formula  symmetry  system  theory  remark  result
CuI (110)  -  top Cu atom (originally bonded to 3 I) carrying 1 PMe3, A = 1.52 nm² per surface cell  r2SCAN+rVV10  includes a rearrangement of the surface  Bader charge of the Cu atom 0.33 e; total Bader charge of the ligands 0.20 e; outward displacement of the Cu atom 0.93 Å; length of the Cu atom's shortest bond to the surface 2.62 Å; number of the Cu atom's remaining bonds to the surface 3
bare CuO(111)  -  top Cu atom (originally bonded to 3 O) carrying 2 Cl and 1 TMEDA (the surface has 2 H on its O atoms; TMEDA = tetramethylethylenediamine), 1.39 nm² cell  r2SCAN+rVV10  a state may be metastable; another spin state is close in energy; r2SCAN+rVV10 distorts this crystal's cell  Bader charge of the Cu atom 0.74 e; total Bader charge of the ligands -0.99 e; outward displacement of the Cu atom 2.52 Å; number of the Cu atom's remaining bonds to the surface 0
cubic AlP  -  copper replacing aluminum  r2SCAN  this charge state isn't settled  Bader charge of the Cu atom (defect charge +1) 0.41 e; Bader charge of the Cu atom (defect charge 0) 0.39 e
CuBr(110)  -  top Cu atom (originally bonded to 3 Br) carrying 1 CO, 1.78 nm² cell  r2SCAN+rVV10  the whole slab distorted, so it may not be the real surface  Bader charge of the Cu atom 0.65 e; total Bader charge of the ligands -0.09 e; outward displacement of the Cu atom 0.83 Å; length of the Cu atom's shortest bond to the surface 2.48 Å; number of the Cu atom's remaining bonds to the surface 3
luzonite Ga3AlAs4  P-43m  Cu on Ga's site, an ordered alloy  r2SCAN  this charge state isn't settled  Bader charge of the Cu atom (defect charge 0) 0.30 e
zeta-Nb2O5  -  copper replacing niobium  r2SCAN  this charge state isn't settled  Bader charge of the Cu atom (defect charge +4) 1.45 e; Bader charge of the Cu atom (defect charge +3) 1.44 e